Computed values

At the r²SCAN molecular dynamics level, one impact of a neutral 25 eV Ar atom on hydroxylated monoclinic HfO2(-111), with 2.3 terminal OH, 2.3 bridging OH and 2.3 H2O per nm² (incident along the normal, on a line that passes 1.16 Å from H 0.2 Å above the top and 1.18 Å from O 0.3 Å below the top, slab at 0 K) (remark: not checked against measurements; the total energy wasn't well conserved; one trajectory, not a mean) shows a kinetic energy of the reflected Ar of 7.17 eV and a share of its energy that the reflected Ar keeps of 28.7 %.